{"compound": "PtAl₇", "space_group": "Fm-3m, no. 225", "method": "r2SCAN+SOC", "enthalpy of formation [eV atom⁻¹]": -0.25}
{"compound": "K₂Li₂PtO₄", "space_group": "C2/m, no. 12", "method": "HSE06 hybrid DFT", "computed minimum direct band gap [eV]": 3.236}